First-principles data

Mo4SeTe7 (P3m1) was studied in LDA, where its calculated E$_g$ equals 0.35 eV. TlRbLi2TeSe (Pm) (+3% biaxial strain in the (001) plane, other dimensions held) was studied in GGA-PBEsol, where its calculated E$_g$ equals 1.43 eV.